TaRu5Al4 (P4/mmm), Mn substituting for Ru (next to 4 Al, 6 Ru and 4 Ta), 1 in 20
functional: SevenNet-l3i5 (machine-learned potential)
energy of substitution: 1.03 eV

PdSe2 (palladium diselenide) (P21/c), Co_Pd center, 1 of 12 replaced
functional: r2SCAN+rVV10
calculated E_gap (HOMO-LUMO): 0.000 eV

Al2BP2As (11-20) surface (P3m1), 7.4 Å thin film
functional: TM
electron affinity: 4.41 eV

Pb3Sn2Se5 (11-20) surface (R-3m), 4.3 Å thin film
functional: LDA
calculated energy band gap: 1.19 eV